Calculated properties

| formula | space group | method | result |
|---|---|---|---|
| CsRbNbF6 | P-31c | HSE06 | largest absolute integrated magnetization in any Nb atomic sphere 0.49 μ_B |
| cubic HfRhPtZn | F-43m | r2SCAN | 5d orbital population per Hf atom (occupied states) 3.0; centre of gravity of the occupied Hf 5d states with respect to the Fermi energy -3.61 eV; 4d orbital population per Rh atom (occupied states) 8.5; centre of gravity of the occupied Rh 4d states with respect to the Fermi energy -2.83 eV; 5d orbital population per Pt atom (occupied states) 9.0; centre of gravity of the occupied Pt 5d states with respect to the Fermi energy -4.28 eV |